First-principles data

Compound & Space group & Case & Theory & Remark & Formation energy [eV] \\
\hline
Na2LiF3 & P-3m1 & neutral Li vacancy, 24-atom cell, from the pure elements & DFT (LDA) & doubtful: it includes the strain energy of another functional's geometry & 6.9 \\
rhombohedral germanium selenide & #160 & neutral Se vacancy, 32-site supercell, μ_Ge at the Ge-rich limit & DFT-PBEsol & - & 1.7 \\
GeSi5 & P-1 & neutral Ge vacancy, 24-atom cell, Si-rich & DFT-r2SCAN & doubtful: it includes the strain energy of another functional's geometry & 3.3 \\
ordered Sb2S1.5Te1.5 & #2 & neutral Te vacancy (3-fold site), 30-atom supercell, elemental reference states & DFT-PBE & doubtful: it includes the strain energy of another functional's geometry & 0.9 \\
ordered Na0.5Li0.5Ga4 & #12 & neutral Li self-interstitial, 30-atom supercell, elemental reference states & MACE-MPA-0 (machine-learned potential) & - & -0.3 \\
Na7Al3O8 & #2 & neutral Al vacancy (site 1 of 3), 36-atom supercell, elemental reference states & DFT-r2SCAN & - & 12.3 \\
TiVZn6 & P4/mmm & neutral V-on-Zn antisite (next to 4 Ti and 8 Zn), 32-atom cell, from the pure elements & DFT-r2SCAN & doubtful: it includes the strain energy of another functional's geometry & -0.1 \\
Mo4Se7Te & P3m1 & neutral Mo vacancy (site 1 of 4), 48-atom cell, from the pure elements & r2SCAN+rVV10 & doubtful: it includes the strain energy of another functional's geometry & 3.9 \\